Q: What does PBEsol on HSE06 geometries give for the C_{Al}-Mg_{Al} associate in alpha-Al2O3 (charge +1, spin 1/2, about C1 symmetry, nucleus: Al with 6 O at 1.82 to 1.99 Å, 1.82 Å from the atom with the most spin) (remark: the isotropic part lacks core polarization)?
A: The a_iso(²⁷Al) is -22.7 MHz and the ²⁷Al anisotropic hyperfine constant b (A∥ = a + 2b) is 1.01 MHz.

Task: estimate the r2SCAN on HSE06 geometries result for the Si_{Al}-Ti_{Al} associate in AlN (charge -1, spin 3/2, about C1 symmetry, nucleus: Al with 4 N at 1.82 to 1.91 Å, 3.32 Å from the atom with the most spin) (remark: the isotropic part lacks core polarization).
Answer: a_iso(²⁷Al) 9.60 MHz and ²⁷Al anisotropic hyperfine constant b (A∥ = a + 2b) 0.42 MHz